When the gas-phase insertion WF6 + SiH2 → W(SiH2F)F5 is calculated with ωB97X-D3(BJ), the W–F bond distance (reacting bond, first reactant) is 1.84 angstrom, the MBO(W–F) for the reacting bond in the first reactant is 1.09 and the Hirshfeld stockholder charge of the first reactant's tungsten atom is 0.99 e.
We ran ωB97X-D3(BJ) on gaseous WF6(NMe3) (name: hexafluoro(trimethylamine)tungsten) and found that its central atom–ligand distance d(W–F) is 1.866 angstrom, its W–N separation is 2.420 angstrom, its F-W-F bond angle (min.) is 76 °, its maximum F–W–F valence angle is 150 °, its smallest F–W–N bond angle is 73 ° and its ∠(F–W–N)_max is 148 °.
When the transition state for the gas-phase ligand-exchange reaction WOF4 + AlH3 → WH(O)F3 + AlH2F (spin multiplicity 1, reaction step 2/2) is calculated with ωB97X-D3(BJ), the W–F distance (bond broken in the reaction) is 2.39 angstrom, the Mayer bond order of the W–F bond broken in the reaction is 0.15, the Al–H distance (bond broken in the reaction) is 2.99 angstrom, the Mayer bond order of the Al–H bond broken in the reaction is 0.00, the r(W–H) for the bond made in the reaction is 1.73 angstrom and the tungsten-hydrogen bond order from Mayer analysis for the bond that the reaction forms is 0.92.
We ran ωB97X-D3(BJ) on the transition state of the gas-phase protolysis WF6 + (CH3)3CNH2 → W((CH3)3CNH)F5 + HF (singlet path) and found that its breaking tungsten–fluorine bond distance is 2.45 angstrom, its bond order (Mayer) of the W–F bond undergoing cleavage is 0.28, its breaking hydrogen–nitrogen bond distance is 1.50 angstrom, its bond order (Mayer) of the H–N bond undergoing cleavage is 0.22, its bond-forming W···N distance is 2.04 angstrom and its Mayer bond order of the forming W-N bond is 0.97.
We ran ωB97X-D3(BJ) on the ligand redistribution WOF4(g) + BH3(g) → WH(O)F3(g) + BH2F(g) and found that its W–F bond distance (reacting bond, first reactant) is 1.85 angstrom, its MBO(W–F) for the reacting bond in the first reactant is 1.02, its Hirshfeld stockholder charge of the first reactant's tungsten atom is 1.01 e, its internuclear distance of the reacting B–H bond in the second reactant is 1.20 angstrom, its Mayer's bond order for the reacting boron-hydrogen bond in the second-listed reactant is 0.98 and its Hirshfeld charge on B in the second reactant is 0.18 e.
When gaseous WFCl5 is calculated with PBE0-D3(BJ), the coordination bond length W-F, central atom to ligand is 1.850 angstrom, the closest W-Cl separation between the central atom and its ligands is 2.268 angstrom, the maximum centre–ligand W–Cl bond distance is 2.280 angstrom, the q_IAO of the central W is 1.53 e and the q(W) of the central atom from Bader analysis is 2.78 e.
We ran ωB97X-D3(BJ) on gaseous WF5(NCO) (name: pentafluoro(isocyanato)tungsten) and found that its central atom–ligand distance d(W–F) is 1.841 angstrom, its W–N separation is 1.923 angstrom, its F-W-F bond angle (min.) is 89 °, its maximum F–W–F valence angle is 178 °, its smallest F–W–N bond angle is 91 ° and its ∠(F–W–N)_max is 180 °.
We ran ωB97X-D3(BJ) on gaseous WF2Cl3⁺ (singlet, cation of: trichlorodifluorotungsten) and found that its central atom–ligand distance d(W–F) is 1.822 angstrom, its central atom–ligand distance d(W–Cl) is 2.178 angstrom, its chlorine–tungsten–chlorine angle is 120 °, its ∠Cl–W–F is 90 ° and its fluorine–tungsten–fluorine angle is 180 °.
We ran ωB97X-D3(BJ) on the prereaction complex for the ligand exchange WF6(g) + Al(C2H5)3(g) → W(C2H5)F5(g) + Al(C2H5)2F(g) (singlet state) and found that its W–F distance (bond broken in the reaction) is 1.87 angstrom, its Mayer bond order of the W–F bond broken in the reaction is 0.91, its Al–C distance (bond broken in the reaction) is 1.97 angstrom, its Mayer bond order of the Al–C bond broken in the reaction is 1.03, its r(W–C) for the bond made in the reaction is 4.28 angstrom and its tungsten-carbon bond order from Mayer analysis for the bond that the reaction forms is 0.00.
When the transition state of the gas-phase reaction WF6 + cyclo[NHSiH2NHSiH2] → W(NHSiH2NHSiH2F)F5 (singlet path; second reactant: a molecular model of a silazane ring of two Si; surface modeled: silicon nitride) is calculated with ωB97X-D3(BJ), the breaking tungsten–fluorine bond distance is 2.06 angstrom, the bond order (Mayer) of the W–F bond undergoing cleavage is 0.56, the breaking silicon–nitrogen bond distance is 1.90 angstrom, the bond order (Mayer) of the Si–N bond undergoing cleavage is 0.74, the bond-forming W···N distance is 2.14 angstrom and the Mayer bond order of the forming W-N bond is 0.69.
We ran ωB97X-D3(BJ) on gaseous WF2Cl2⁻ (doublet, anion of: dichlorodifluorotungsten) and found that its central atom–ligand distance d(W–F) is 1.858 angstrom, its central atom–ligand distance d(W–Cl) is 2.358 angstrom, its chlorine–tungsten–chlorine angle is 180 °, its ∠Cl–W–F is 90 ° and its fluorine–tungsten–fluorine angle is 180 °.
When an intermediate in the gas-phase ligand-exchange reaction WF6 + AlCl3 → WClF5 + AlCl2F (total spin 0, having both the existing and the new bonds) is calculated with ωB97X-D3(BJ), the W–F distance (bond broken in the reaction) is 2.12 angstrom, the Mayer bond order of the W–F bond broken in the reaction is 0.42, the Al–Cl distance (bond broken in the reaction) is 2.22 angstrom, the Mayer bond order of the Al–Cl bond broken in the reaction is 0.74, the r(W–Cl) for the bond made in the reaction is 2.60 angstrom and the tungsten-chlorine bond order from Mayer analysis for the bond that the reaction forms is 0.56.